Calculated properties

Ge(111), with one H on each top Ge atom, after replacing 7.2 H per nm² by Cl, 1.25 nm² cell; RPBE//r²SCAN+rVV10 (remark: r2SCAN+rVV10 missed its lab check on level shifts); shift of the vacuum level from the unmodified surface (against the potential deep in the slab) 1.60 eV
rearranged hydroxylated hexagonal La₂O₃(0001) surface with OH groups, after substitution of Br for 10.0 OH per nm², lateral cell area of 1.20 nm²; RPBE//r²SCAN+rVV10 (remark: a rebuilt layer, which a real surface needn't reach); shift of the vacuum level from the unmodified surface (against the potential deep in the slab) 2.62 eV
a rearranged form of fluorinated α-Al2O3(1-102), with terminal F and bridging F, after adsorbing 3.3 HF per nm², 1.22 nm² cell; rev-vdW-DF2//r²SCAN+rVV10 (remark: a rebuilt layer, which a real surface needn't reach); shift of the vacuum level from the unmodified surface (against the potential deep in the slab) 0.75 eV